DFT results

r2SCAN ΔSCF predicts that an In atom (with a share of the trapped electrons; neighbours O at 2.16, 2.18, 2.18 and 2.34 Å; nearest metal Zn at 2.57 Å; 2.91 Å from the defect) at interstitial H (charge -1; as a hydroxyl; nearest metals Ga at 2.4 Å, Zn at 2.5 Å, Ga at 2.7 Å, In at 2.9 Å and Zn at 3.0 Å) in amorphous InGaZnO4 of low density (5.53 g/cm³) (remark: not checked against measurements; a learned potential made the glass; metals trap two of the electrons, and in HSE06 such forms are almost never as stable as charge +1; includes a lasting rearrangement of the glass; without the cell's charged background, about 0.2 eV higher per unit of positive charge) has an In 3d binding energy relative to the average for indium in the defect-free film of -0.72 eV.